Simulation summary

Task: estimate the PBEsol result for a N-for-O substitution (1-fold site) in ordered Ba0.5Sr0.5SO4 (space group P-3m1) (on 1 of 24 sublattice sites).
Answer: ΔE_sub 5.22 eV

Task: estimate the LDA result for Sr2Ca3Bi2O2 (space group P-4m2).
Answer: K0 59 GPa

Task: estimate the r²SCAN+rVV10+SOC result for a (100)-oriented Ba2MgS2I2 surface (space group I4/mmm) (film 12.4 angstroms in thickness).
Answer: VBM depth below vacuum 4.62 eV

Q: What does HSE06 give for a (100)-oriented lanthanum cobalt oxide surface (space group Pnma) (film 8.0 angstroms in thickness) (remark: doubtful: it includes the strain energy of another functional's geometry)?
A: The surface energy σ is 1.09 J m-2.

Task: estimate the r2SCAN result for neutral antisite As on the Zn sublattice in ordered LaCd0.5Zn0.5AsO (space group P-4m2) (pure-element reservoirs, 32-atom supercell).
Answer: E_f 2.57 eV

Task: estimate the HSE06 result for a neutral W vacancy in V2W (space group Fd-3m) (24-atom supercell, W-rich conditions) (remark: doubtful: it includes the strain energy of another functional's geometry).
Answer: E_f 6.55 eV

Q: What does MACE-MPA-0 (machine-learned potential) give for ordered Zn0.75Cd0.25S0.25Se0.5Te0.25 (space group Ima2)?
A: The isotropic aggregate VS is 1.990 km s⁻¹ and the Debye temperature from elastic wave velocities is 224.3 K.

Q: What does MACE-MPA-0 (machine-learned potential) give for In8AlGaP4Sb6 (space group C2)?
A: The longitudinal sound speed in the polycrystalline material is 3.965 km s⁻¹, the isotropic aggregate VS is 2.054 km s⁻¹ and the Debye temperature from elastic wave velocities is 218.8 K.